First-principles data

crystal, symmetry, system, theory, remark, result
CaSe3Si, "Pm-3m, no. 221", -, HISS, -, volume 22.9 Å³ per atom
Cl2FGe, "I4/mmm, no. 139", -, B1WC, -, calculated band gap 2.14 eV
HfLi4Na4O8Sn, "P-1, no. 2", -, HLE16, doubtful, hole mass (harmonic mean over directions) 2.107 m_e
Ba2NbO6Y, "Fm-3m, no. 225", uniaxially strained by +1% along [111], WC, doubtful, hole mass (harmonic mean over directions) 1.380 m_e
Bi2CdO4, "C2/m, no. 12", -, PBEsol+D3(BJ), -, hole mass (harmonic mean over directions) 0.882 m_e
L12 TaIr3, Pm-3m, -, optB88-vdW, -, density of states within about 0.2 eV of the Fermi level 0.383 states/eV per atom; mean Fermi velocity 5.961 10⁵ m/s
AgBaCl6, "R-3m, no. 166", -, r2SCAN meta-GGA, -, formation energy -1.19 eV per atom
CMn2Si2Y2, "C2/m, no. 12", NM calculation, GGA-PBEsol, -, density of states within about 0.2 eV of the Fermi level 0.763 states/eV per atom; energy relative to the ferromagnetic start 2.92 meV per Mn atom
O8TiZr3, "P-43m, no. 215", -2.4% isotropic strain within the (001) plane, GGA-PBEsol, doubtful, mean electron effective mass 2.14 electron masses
C20H10N2, "P-1, no. 2", at 4 GPa, rVV10, doubtful: the cell isn't fully relaxed, mean electron effective mass 2.10 electron masses
Cu3MoTi4, "P4/mmm, no. 123", -, DFT-LDA, doubtful: it includes the strain energy of another functional's geometry, formation energy -0.07 eV per atom
ScGaGe, Cmcm, -, GGA-PBEsol, -, bulk modulus 88 GPa